Calculated properties

According to PBE+D3(BJ), an ordered Mg0.5Cd0.5Se(11-20) slab [P3m1, trigonal] (8.6 Å film) (remark: doubtful: it includes the strain energy of another functional's geometry) has a specific surface energy of 0.48 J/m².
According to DFT-PBEsol, the (10-10) face of barium calcium fluoride (BaCa2F6) [P-3m1, trigonal] (3.5 Å film) has a specific surface energy of 0.42 J/m².
According to DFT (LDA), the (11-20) face of AuAgAl intermetallic [R3m, rhombohedral] (4.4 Å film) (remark: doubtful: it includes the strain energy of another functional's geometry) has a specific surface energy of 1.33 J/m².
At the EAM (force field) level, a Pd(001) slab (17.6 Å film) shows a specific surface energy of 1.63 J/m². Experiment gives Pd (fcc, Fm-3m) a mean surface energy of 2.1 J/m².
According to DFT-PBEsol, the (010) face of tungsten niobium oxide (WNbO4) [Cmmm, orthorhombic] (7.0 Å film) has a specific surface energy of 1.15 J/m².
According to SevenNet-0 (machine-learned potential), an alpha-cristobalite GeO2(001) slab (10.8 Å film) has a specific surface energy of 1.35 J/m².
At the DFT-PBEsol level, an orthorhombic MgSiN2(010) slab (9.7 Å film) shows a specific surface energy of 2.13 J/m².
According to DFT (LDA), the (110) surface of MnRhP4 [P2/m] (9.7 Å film) has a specific surface energy of 1.69 J/m².
At the DFT-PBEsol level, the (110) face of titanium tin sulfide (TiSnS4) [Imma, orthorhombic] (12.5 Å film) shows a specific surface energy of 0.33 J/m².
At the revPBE+D3 level, an ordered Ge0.5Sn0.5O2(100) slab [Cmmm, orthorhombic] (13.1 Å film) (remark: doubtful: it includes the strain energy of another functional's geometry) shows a specific surface energy of 1.25 J/m².
At the DFT-PBE level, a D019 Mg3Sn(0001) slab (7.8 Å film) (remark: doubtful: it includes the strain energy of another functional's geometry) shows a specific surface energy of 0.53 J/m².
At the BLYP+D3(BJ) level, the (110) surface of zinc-blende ZnSe [F-43m] (6.0 Å film) shows a specific surface energy of 0.78 J/m². Measurements on it find a surface energy of 0.6 J/m² ((110) face, fracture energy, fracture experiments).
At the PET-OMAD-S (machine-learned potential) level, a TiSiC2(11-20) slab [P3m1, trigonal] (8.1 Å film) shows a specific surface energy of 1.97 J/m².
According to SevenNet-l3i5 (machine-learned potential), the (110) surface of WMoSi4 [P4/mmm] (9.0 Å film) has a specific surface energy of 1.62 J/m².
According to DFT-PBEsol, a half-Heusler ZrNiSn(110) slab [F-43m, cubic] (8.6 Å film) has a specific surface energy of 2.08 J/m².
At the DFT (LDA) level, a C40 WSi2(0001) slab (11.1 Å film) (remark: doubtful: it includes the strain energy of another functional's geometry) shows a specific surface energy of 2.35 J/m².